Simulation summary

Calculations on the reaction Si-O + HCl → Si-Cl + H-O of one molecule with one Si-O bond in borosilicate glass with four B to 15 Si (modelled as Si30B8O72) (at one 1.62 Å bond picked for a low transition state, with the attacked Si bonded to 4 O, and the leaving O to 1 B and 1 Si at an angle of 136° to the bond, at the transition state) with r2SCAN+rVV10 (remark: the glass is a bond-switching model) yield a distance from the attacked Si to the leaving O of 2.19 Å, a distance from the attacked Si to the molecule's Cl of 2.17 Å, a distance from the molecule's Cl to the transferred H of 2.14 Å and a distance from the leaving O to the transferred H of 0.98 Å.
With HSE06 on r2SCAN+rVV10 geometries, we obtain for wurtzite GaN with Lu on 33.3% of the cation sites ((0001) film at -1% biaxial strain, one quasi-random Ga32Lu16N48 cell, uniform polarization reversal through the layered hexagonal structure) (remark: not checked against measurements) a switching barrier of 406.7 meV per formula unit.
Calculations on the reaction SiH2Cl2* → SiH2Cl* + Cl* on Si-terminated Mo3Si(110) precovered with 3.7 PF3 per nm² (1.35 nm² cell) with r2SCAN+rVV10//rev-vdW-DF2 (remark: the same calculation in rev-vdW-DF2 missed its lab check on clean surfaces' barriers; the layer rearranges into a higher form than its reference, and a lower one may exist) yield a reverse activation barrier from the separately adsorbed products of 0.69 eV, an energy of the transition state relative to the gas-phase reactant of -0.40 eV and an energy of the transition state less that on the clean surface, both relative to the gas of 0.95 eV.
Calculations on a single Al adatom at an A step (with a square microfacet), with Cu in every second site of its edge, of Al(111) with r2SCAN+rVV10 (remark: this method missed its lab check on barriers; the added element's arrangement is assumed) yield a hopping barrier on the upper terrace of 0.058 eV, a hopping barrier along the step's foot of 0.533 eV, a barrier for descending the step by a hop, from its upper edge of 0.002 eV, a Ehrlich-Schwoebel barrier by a hop (descent saddle less terrace saddle) of 0.004 eV, a barrier for descending the step by exchange, from its upper edge of 0.002 eV and a Ehrlich-Schwoebel barrier by exchange (descent saddle less terrace saddle) of 0.004 eV.
Calculations on a Ge dangling bond (backed by two Si and one Ge) with N in place of the Ge near the interface of SiO2 on relaxed Si0.25Ge0.75(001) (1.4 Å into the Si0.25Ge0.75 from interface 1) with HSE06 (remark: one site in one model) yield a net spin moment (charge state 0) of 0.00 μB, a length of the N atom's shortest bond, to Si (charge state 0) of 1.786 Å and an intrinsic atomic orbital (IAO) charge of the N atom (charge state 0) of -0.94 e.
With r2SCAN, we obtain for titanium(IV) oxide (space group I4$_1$/amd) (anatase-type lattice, resolved shear along [100] on the (011) plane, with the other five stress components relaxed) (remark: not checked against measurements) an engineering shear strain at the peak stress of 14.9 %.
With harmonic transition-state theory on optB88-vdW//rev-vdW-DF2, we obtain for SiI$_3$CH$_3$* dissociation to SiI$_2$CH$_3$* + I* at the (110) surface of molybdenum (remark: the same calculation in rev-vdW-DF2 missed its lab check on barriers; it probably has a faster way to split; no saddle, as the path falls straight to the products; a reactant or product has no intact minimum; further bonds break past the saddle) a log10 of the backward rate constant in s⁻¹ (300 °C, per site at unit coverages) of -9.3.
Calculations on HI adsorbed on Ti$_5$Si$_3$(0001) exposing both Si and Ti atoms with RPBE//rev-vdW-DF2 (remark: the same calculation in rev-vdW-DF2 missed its lab check on binding energies; the program warned about an electronic state; some starts fell apart, so it may be short-lived) yield a harmonic free energy of adsorption at 10 Pa (200 °C) of 0.84 eV, a harmonic free energy of adsorption at 10 Pa (300 °C) of 1.07 eV and a harmonic free energy of adsorption at 10 Pa (400 °C) of 1.29 eV.
With LDA, we obtain for a bilayer of α-In2Se3-type Al2Te3 (fourfold side up) on α-In2Se3-type Al2Te3 (fourfold side down) sliding from AbBcA BcAaB to AbBcA CaBbC stacking (stacking listed bottom to top, anions in uppercase) (remark: not checked against measurements; a change to the β form may be easier than sliding) a sliding barrier (out of AbBcA BcAaB stacking) of 33.35 meV per unit cell, a sliding barrier per area (out of AbBcA BcAaB stacking) of 2.365 meV/Å² and a sliding barrier (out of AbBcA CaBbC stacking) of 12.91 meV per unit cell.
Calculations on CH$_3$CCHCCH$_3$* → CH$_3$CCHCCH$_2$* + H* on the Al-terminated Ni$_2$Al$_3$(10$\bar{1}$1) surface with optB88-vdW//rev-vdW-DF2 (remark: not checked against measurements) yield a reaction energy (each species adsorbed separately) of 0.02 eV.
Calculations on the reaction MoCl$_4$* + SiH$_3$* → MoCl$_3$* + SiH$_3$Cl* on tetragonal MoSi$_2$(110) with a mixed Mo/Si termination with rev-vdW-DF2 (remark: this method missed its lab check) yield an activation barrier from the separately adsorbed reactants of 0.82 eV.
Calculations on a Cl atom (bonded to Si; one of 2 alike) of intact adsorbed Si2Cl6 on bare W(110) (coverage 0.88 per nm²) with PBEsol ΔSCF on r2SCAN+rVV10 geometries (remark: its lab check passed, but had no case like this; at best metastable, as a reacted form is lower; a charge-transfer final state, so the main line may lie higher) yield a core-level Cl 2p3/2 binding energy (from the Fermi level, calibrated to one measured line) of 200.45 eV.
Calculations on Mn at the coincidence interface of Ru(0001) with N-terminated WC-type TaN(0001) (one solute atom per 1.01 nm², matched at 16:13 surface cells, rotated by 13.9°, TaN strained by 2.2% and 2.2%) with RPBE (remark: not checked against measurements; an idealized interface, with no sites tried inside the TaN) yield a segregation energy from a substitutional site in bulk Ru (negative if bound) (most stable site) of -0.78 eV.
With r2SCAN ΔSCF on r2SCAN+rVV10 geometries, we obtain for an N atom (in C8H23N2Si; bonded to H, 2 C and Si) of reacted SiH2(NEt2)2 (turned into C8H23N2Si (with H from the slab, on Ru)) on 1 ML H(fcc)/Ru(0001) (areal coverage of 0.63 per square nanometer) (remark: not checked against measurements; other products may be lower) a core-level N 1s binding-energy shift (relative to N bonded to 2 C and Si in gaseous SiH2(NEt2)2, after adding the adsorbate-free surface's work function) of 2.35 eV, an initial-state part of the N 1s shift (relative to N bonded to 2 C and Si in gaseous SiH2(NEt2)2, after adding the adsorbate-free surface's work function) of 4.22 eV and a final-state (screening) part of the N 1s shift (relative to N bonded to 2 C and Si in gaseous SiH2(NEt2)2, after adding the adsorbate-free surface's work function) of -1.87 eV.
With HSE06, we obtain for Ga on Hf's site near the interface of amorphous HfO2 on amorphous InGa3Zn2O8 (1.9 Å into the amorphous HfO2 from interface 1, at a site bonded to 6 O) (remark: one site in one model; involves a charge at which the stack's own anions bond to each other; not converged with the cell's size; this method missed its lab check) a transition level above valence band of amorphous InGa3Zn2O8 (+1/-1) of 1.86 eV, a transition level below conduction band of amorphous InGa3Zn2O8 (+1/-1) of 1.00 eV, a transition level above valence band of amorphous HfO2 (+1/-1) of 1.31 eV and a transition level below conduction band of amorphous HfO2 (+1/-1) of 4.24 eV.
With HSE06-D3(BJ)//r2SCAN+rVV10, we obtain for the ligand transfer F* + AlCl(CH3)2 → CH3* + AlFCl(CH3), which hands CH3 to a top La atom (originally bonded to 9 F; already with 1 CH3 in place of as many F) on (0001) LaF$_3$ (cell area 1.33 nm²) (remark: r2SCAN+rVV10 missed its lab check on barriers; a higher saddle may lie on the way; a lower path may exist; the ligand ends on another atom) an overall barrier (largest rise from any state to a later one, desorption included) of 2.91 eV.